{"compound": "Si(100)-(2×1) with H-Si-Si-H surface dimers", "system": "reaction Si-H* + AlCl3 → Si-AlCl2* + HCl (ligand exchange on a hydrogen-ended surface), 1.18 nm² surface cell", "method": "transition-state theory on HSE06-D3(BJ)//r²SCAN+rVV10", "remark": "not checked against measurements; the products lie above the transition state", "lg(r/s⁻¹) per free surface site, gas → TS, 1 Torr, 200 °C": -3.9, "lg(r/s⁻¹) per free surface site, gas → TS, 1 Torr, 300 °C": -2.9, "lg(r/s⁻¹) per free surface site, gas → TS, 1 Torr, 400 °C": -2.1, "log₁₀ of the first-order rate constant for reaction from the adsorbed state, in s⁻¹, at 100 °C": -5.5, "log₁₀ of the first-order rate constant for reaction from the adsorbed state, in s⁻¹, at 200 °C": -1.6, "log₁₀ of the first-order rate constant for reaction from the adsorbed state, in s⁻¹, at 300 °C": 1.0}